Computed values

| Crystal | Symmetry | Case | Theory | Net moment [μB per atom] |
|---|---|---|---|---|
| Fe$_{15}$Mn | Pm-3m, No. 221 | - | PBEsol | 2.0 |
| MoRuCo4 | F-43m | - | LDA (VWN) | 0.5 |
| Ni$_{7}$Rh | Fm-3m, No. 225 | - | v2-sregTM | 0.7 |
| SnAg$_{2}$Mn | Fm-3m, No. 225 | at the lattice parameters of MnPd$_{2}$Sn | MS2 | 1.0 |